DFT results

Na2BaCu2Mo3O12 in No. 142 by r2SCAN → formation energy -2.0 eV atom⁻¹
KNbTe2 in No. 194 by r2SCAN+rVV10 → density ρ 5.77 g/cm^3, E_hull (compound itself excluded from the hull) 28 meV per atom, cohesion energy 3.97 eV atom⁻¹
CaAgTlIn in No. 62 by r2SCAN → net magnetization 0.0 Bohr magnetons per atom
MgRhSb in No. 62 by r2SCAN+rVV10 → net magnetization 0.0 Bohr magnetons per atom
ScHf3Zr2C4N2 in Pmma by r2SCAN → net magnetization 0.0 Bohr magnetons per atom
GaPaSe4 in C2/m by r2SCAN → high-frequency dielectric constant ε∞ (r2SCAN) 6.26
Cs2Ca2BiSb in No. 11 by HSE06 → calculated minimum direct band gap 2.07 eV, calculated band gap with SOC 1.71 eV
LaThNiCuSi2 in P3m1 by r2SCAN → density ρ 7.43 g/cm^3, E_hull (compound itself excluded from the hull) 20 meV per atom, cohesion energy 5.36 eV atom⁻¹, DOS(EF) 0.51 per eV per atom
Zr3Ni in No. 62, (111) surface plane, ISPIN = 1 by r2SCAN → electron work function 3.3 eV
ordered AlSb0.5As0.5 in No. 160 by r2SCAN+rVV10 → K0 65 GPa
KTiW3Si8N16 in No. 187 by r2SCAN → average volume per atom 12 Å³ per atom
Ti3AgAu2Al3 in No. 63 by r2SCAN → average volume per atom 17 Å³ per atom
BaCdO2 in No. 152 by r2SCAN+U → net magnetization 0.0 Bohr magnetons per atom
A15 Mo3Al in No. 223, (210) surface plane by PBEsol → electron work function 4.5 eV
La3AgSnS7 in P63, (10-10) surface by r2SCAN → ionization potential (IP) 5.8 eV
Cu2MgAl3PS5 in No. 81 by r2SCAN → formation energy -1.0 eV atom⁻¹